Task: estimate the DFT (r2SCAN) result for GaAl2N3 (space group P3m1) (at 4.5 GPa).
Answer: volume 10.5 Å³ per atom

Q: What does DFT-PBEsol give for cubic titanium gallium nitride (Ti7GaN2) (space group #225)?
A: The formation energy is -0.96 eV per atom.

Q: What does vdW-DF3-opt2 give for Ta2WMo3 (space group Amm2)?
A: The density of states within about 0.2 eV of the Fermi level is 0.509 states/eV per atom.

Task: estimate the vdW-DF3-opt1 result for trigonal titanium molybdenum nitride (Ti5MoN6) (space group #164).
Answer: density of states within about 0.4 eV of the Fermi level 0.473 states/eV per atom